First-principles data

crystal; system; functional; remark; result
substitutional Sb on the Si site at the HfSi2(010)/Si(001) interface; at a coverage of 1.69 × 10¹⁴ atoms cm⁻²; HSE06; "the contact is strongly strained; an idealized interface; the same calculation in r2SCAN failed its lab check"; "energy of the substitutional solute deep inside the Si region, relative to the primary interface site 0.87 eV; dopant energy on the Si lattice site in the third Si atomic layer from the interface, relative to the primary interface site 0.54 eV; substitutional impurity energy on the silicon site in the second atomic plane of HfSi2, referenced to the principal interface site 0.00 eV; relative energy (Si site in bulk-like HfSi2 vs. main interface site) -0.09 eV"
WO3(001) (monoclinic tungsten trioxide type)–Rh(001) interface; -; r2SCAN+rVV10 with HSE06 band edges; -; barrier height Φ_Bn 0.29 eV
NiSi0.5Ge0.5(010)/Si0.5Ge0.5(001) interface with Sb substituted for Ge or Si; at a coverage of 1.62 × 10¹⁴ atoms cm⁻²; HSE06; "the reference site may not be converged; an idealized interface; the same calculation in r2SCAN failed its lab check"; "ΔE_seg (Si0.5Ge0.5 bulk → interface) -0.94 eV; ΔE_seg (NiSi0.5Ge0.5 bulk → interface) -0.50 eV; impurity transfer energy from bulk Si0.5Ge0.5 to bulk NiSi0.5Ge0.5 -0.44 eV"
Er3Si5 on InAs(001); -; r2SCAN with HSE06 band edges; "this method failed a lab check: a barrier's change between two contacts on one III–V crystal; this method failed a lab check: a barrier's change between two nitrides or other such compounds on Si or Ge; 4f levels left out"; "barrier height Φ_Bn -0.53 eV; barrier height Φ_Bp 0.78 eV"
Be3Tl on top of ZrO2; -; r2SCAN; "a learned potential made the glass; this method failed a lab check: effective work function on HfO₂"; effective work function 3.642 eV
film of t-HfO2(101) on NbBO4(100); -; r2SCAN+rVV10 with HSE06 band edges; -; "valence band offset ΔE_v (positive if lower in NbBO4) -0.33 eV; conduction band offset ΔE_c (positive if lower in NbBO4) 1.67 eV"
NdB6(111) with a ZrSi(001) overlayer; -; r2SCAN+rVV10; -; "separation work 2.01 J m-2; shortest nearest-neighbor distance across the interface 1.99 Å; work function difference (ZrSi minus NdB6) -0.38 eV"
rhombohedral InSe(0001) with a KPrO2(0001) overlayer; -; r2SCAN+rVV10; -; "separation work 0.29 J m-2; shortest nearest-neighbor distance across the interface 3.40 Å; dipole-induced potential shift at the interface -2.52 eV"
Pm-3m HoRh(111) on Fddd RuAl2(001); -; r2SCAN+rVV10 with HSE06 band edges; "this method failed a lab check: a barrier's change between two metals on one substrate; 4f levels left out"; "barrier height Φ_Bn 0.97 eV; barrier height Φ_Bp -0.38 eV"
Fddd BaAu2P4(001) on P-4m2 AlInP2(112) [zincblende (110)]; -; r2SCAN+rVV10; -; shortest nearest-neighbor distance across the interface 2.23 Å
GaAs(110)–Yb3Si5 interface; -; r2SCAN; -; interfacial energy per unit area (γ_int) 0.08 J m-2
Al-terminated LiAlO2(101) (γ-LiAlO2 type)–Pd(111) interface; -; r2SCAN+rVV10; -; interfacial distance 1.74 Å
film of hexagonal CdS(10-10) on SnO2(110); -; HSE06; this method missed its lab check; "valence band offset ΔE_v (positive if lower in SnO2) 1.38 eV; conduction band offset ΔE_c (positive if lower in SnO2) 0.71 eV"
HfMo2(111) on Mg2Ge(111); -; r2SCAN+rVV10 with HSE06 band edges; this method failed a lab check: a barrier's change between two metals on one substrate; "barrier height Φ_Bn -0.01 eV; barrier height Φ_Bp 0.43 eV"
TiSi(001) with a Pd2Si(10-10) overlayer; -; r2SCAN+rVV10; -; "separation work 3.52 J m-2; shortest nearest-neighbor distance across the interface 2.36 Å; work function difference (Pd2Si minus TiSi) 0.65 eV"
Si(111)–PtSn2 interface; -; r2SCAN with HSE06 band edges; this method failed its lab check; "barrier height Φ_Bn 0.83 eV; barrier height Φ_Bp 0.28 eV"
NiSi(001)/Si(001) interface with La substituted for Ni; at a coverage of 0.56 × 10¹⁴ atoms cm⁻²; r2SCAN; "another sort of site lies lower; an idealized interface; this method failed its lab check"; change in electron barrier height upon doping -0.10 eV
3C-SiC(100)–IrSn interface; -; r2SCAN; -; interfacial energy per unit area (γ_int) 1.11 J m-2
N-terminated MoN(11−20) (δ-MoN type)–Au(111) interface; -; r2SCAN+rVV10; -; "ideal work of separation (W_sep) 0.85 J m-2; min(W_sep, 2γ_metal) 0.85 J m-2; equilibrium wetting angle θ_eq 108 deg; interfacial distance 2.01 Å"
TiGe2(111) with an Ag2F(10-10) overlayer; -; r2SCAN+rVV10; -; "separation work 1.55 J m-2; shortest nearest-neighbor distance across the interface 1.86 Å; work function difference (Ag2F minus TiGe2) 0.59 eV"
Fm-3m Pt(110) on I-42d CuInS2(110); -; r2SCAN+rVV10 with HSE06 band edges; this method failed a lab check: a barrier's change between two metals on one substrate; "barrier height Φ_Bn 0.12 eV; barrier height Φ_Bp 1.07 eV"
AlN(000-1)–RhBi interface; -; r2SCAN with HSE06 band edges; this method failed its lab check; "barrier height Φ_Bn 3.90 eV; barrier height Φ_Bp 1.71 eV"
Mo-terminated Mo3Si(110) (A15 type)–CoAl(110) interface; -; r2SCAN+rVV10; -; "ideal work of separation (W_sep) 4.73 J m-2; min(W_sep, 2γ_metal) 4.73 J m-2; equilibrium wetting angle θ_eq 40 deg; interfacial distance 1.83 Å"
substitutional C on the Si site at the WSi2(110)/Si(111) interface; at a coverage of 1.95 × 10¹⁴ atoms cm⁻²; r2SCAN; "a lone dopant may differ; an idealized interface; this method failed its lab check"; change in electron barrier height upon doping 0.31 eV